Calculations on Cr2BiTe6 (P-31m) (spins ferromagnetic) with DFT (r2SCAN) yield a net magnetic moment of 0.53 μB/atom.
With PET-OMat-S (machine-learned potential), we obtain for hexagonal Mg₃S₂Se (P6₃mc) a volume of 24.3 Å³/atom.
Calculations on rhombohedral CsNa₂Bi (R3̄m) with hybrid DFT (HSE06) yield a calculated smallest direct gap of 0.385 eV and a hole mass (harmonic mean over directions) of 0.150 m_e.
Calculations on rock-salt lutetium bismuthide (-0.5% [001] uniaxial strain) with PET-OMAD-S (machine-learned potential) yield a lowest optical phonon at the zone centre (negative if imaginary) of 97.56 cm⁻¹.
Calculations on hexagonal Sb₂Si₃S₉ (P6₃/m) (+1% isotropic strain within the (0001) plane) with rev-vdW-DF2 yield a volume of 25.8 Å³/atom.
With DFT (r2SCAN), we obtain for O′3-type Na₃SbCo₂O₆ (parallel spin configuration) a net magnetic moment of 0.50 μB/atom.
With hybrid DFT (HSE06), we obtain for orthorhombic Ga₅Al₃Bi₈ (Amm2) a calculated band gap of 0.00 eV.
Calculations on tetragonal NaLaSn₂O₆ (P4/mmm) with SevenNet-l3i5+D3(BJ) (machine-learned potential) yield a bulk modulus of 157 GPa.
With rev-vdW-DF2, we obtain for trigonal V₃Se₄Te₂ (P3m1) (moments aligned ferromagnetically) a formation energy of -0.54 eV/atom.
With HSE06+BSE, we obtain for orthorhombic chlorotrifluoromethane (Cmc2₁) a binding energy of the lowest direct exciton of 4.340 eV, an energy of the lowest bright exciton of 6.761 eV and a refractive index at 589 nm with excitons of 1.493.
With DFT (r2SCAN), we obtain for CdPb2SnS4 (C2/m) a lowest optical phonon at the zone centre (negative if imaginary) of 44.24 cm⁻¹.
Calculations on BeAu2F4 (I-42m) with DFT (r2SCAN) yield a lattice constant a of 6.060 Å, a density of 7.891 g/cm³ and a mean distance to the nearest neighbour of 1.809 Å.